PBEsol predicts that the (110) surface of CuAl5 [Pmmm] (9.0 Å film) has a γ_surf of 0.97 J/m^2.

r2SCAN predicts that the (110) surface of WPt5Zn4 [P4/mmm] (3.9 Å film) has a γ_surf of 1.98 J/m^2.

HSE06 predicts that the (110) surface of Pt2ZnSi2 [C2/m] (16.5 Å film) (remark: doubtful: it includes the strain energy of another functional's geometry) has a γ_surf of 1.35 J/m^2.

PBEsol gives the (10-10) facet of ZnCdMgSe3 [P63mc] (10.8 Å film) a γ_surf of 0.34 J/m^2.

r2SCAN predicts that the (100) facet of Y4CS3 [I4/mmm] (5.4 Å film) has a γ_surf of 0.72 J/m^2.

r2SCAN predicts that the (010) facet of ordered Hf0.2Zr0.4Ti0.4N [Immm] (8.9 Å film) has a γ_surf of 1.55 J/m^2.

r2SCAN predicts that the (010) facet of Cd2SrK2O4 [C2/m] (5.6 Å film) has a γ_surf of 0.69 J/m^2.

HSE06 predicts that the (010) surface of MgHgS2 [Cm] (6.2 Å film) has a γ_surf of 0.43 J/m^2.

r2SCAN gives the (100) facet of Co5Cr [C2/m] (7.3 Å film) (remark: doubtful) a γ_surf of 2.91 J/m^2.

PET-OMat-S (machine-learned potential) gives the (110) facet of SnSe [I4/mmm] (6.0 Å film) a γ_surf of 0.08 J/m^2.

PBEsol gives the (100) surface of VIr8Ni2 [C2/m] (6.5 Å film) a γ_surf of 2.91 J/m^2.

PBEsol predicts that the (110) surface of Hf3Zn2 [P4/mmm] (4.6 Å film) has a γ_surf of 1.92 J/m^2.

SCAN+rVV10 gives the (110) surface of NiWO4 [P2/c] (10.6 Å film) (remark: not the ground state; doubtful: it includes the strain energy of another functional's geometry) a γ_surf of 1.20 J/m^2.

PBEsol gives the (100) surface of KHBr2 [I4/mcm] (3.6 Å film) a γ_surf of 0.13 J/m^2.

LDA gives the (001) surface of Ir2Si [Pnma] (7.6 Å film) (remark: doubtful: it includes the strain energy of another functional's geometry) a γ_surf of 2.46 J/m^2.

PBEsol gives the (100) surface of Ta2WB2 [P4/mbm] (12.1 Å film) a γ_surf of 4.06 J/m^2.

HSE12s predicts that the (001) facet of IrLaCa2 [Pnma] (9.8 Å film) (remark: doubtful: it includes the strain energy of another functional's geometry) has a γ_surf of 0.77 J/m^2.

optPBE-vdW gives the (001) surface of Au2Cu [Pnma] (8.3 Å film) (remark: doubtful: it includes the strain energy of another functional's geometry) a γ_surf of 1.17 J/m^2.

r2SCAN predicts that the (11-20) surface of V2Ru [P-3m1] (8.4 Å film) has a γ_surf of 3.02 J/m^2.

MACE-MPA-0 (machine-learned potential) gives the (11-20) facet of InCuAg4 [P3m1] (4.4 Å film) a γ_surf of 0.67 J/m^2.

SevenNet-l3i5 (machine-learned potential) gives the (100) facet of Cu3NiPt2 [C2/m] (7.8 Å film) a γ_surf of 1.87 J/m^2.

PBEsol+D3 predicts that the (001) facet of AuMg2Ba [Cmcm] (8.4 Å film) (remark: doubtful: it includes the strain energy of another functional's geometry) has a γ_surf of 0.97 J/m^2.

HSE06 gives the (110) facet of Hf3P [I-4] (15.0 Å film) (remark: doubtful: it includes the strain energy of another functional's geometry) a γ_surf of 2.04 J/m^2.

HSE06 predicts that the (10-10) surface of Sr6RhSb2 [P-62m] (15.0 Å film) (remark: doubtful: it includes the strain energy of another functional's geometry) has a γ_surf of 0.37 J/m^2.

rMS-RPBEl predicts that the (001) facet of AuY5Te4 [I4/m] (9.1 Å film) (remark: doubtful: it includes the strain energy of another functional's geometry) has a γ_surf of 0.46 J/m^2.

PET-OMat-S (machine-learned potential) predicts that the (010) facet of IrF4 [Fdd2] (14.3 Å film) has a γ_surf of 0.59 J/m^2.

PBEsol gives the (100) facet of ordered In0.4Al0.6N [C2] (14.6 Å film) a γ_surf of 2.70 J/m^2.

SevenNet-l3i5 (machine-learned potential) gives the (010) facet of Cs2TeO2F4 [C2/m] (12.5 Å film) a γ_surf of 0.16 J/m^2.

PET-MAD-S 1.6+D3(BJ) (machine-learned potential) predicts that the (110) surface of CaYIr [F-43m] (21.4 Å film) has a γ_surf of 1.11 J/m^2.

LDA predicts that the (100) surface of AcHO2 [P21/m] (4.3 Å film) (remark: doubtful: it includes the strain energy of another functional's geometry) has a γ_surf of 0.62 J/m^2.

HSE06 predicts that the (10-10) facet of SnAgY [P63mc] (12.1 Å film) (remark: doubtful: it includes the strain energy of another functional's geometry) has a γ_surf of 1.33 J/m^2.

r2SCAN predicts that the (110) facet of half-Heusler NiTmSb (4.4 Å film) (remark: doubtful: the cell isn't fully relaxed) has a γ_surf of 1.00 J/m^2.